Calculated properties

1. ordered InGa₀.₅Al₀.₅O₃ (P-6m2, no. 187), at 6 gigapascals: PBE (remark: without LO-TO splitting) highest optical phonon frequency at Γ 731 1/cm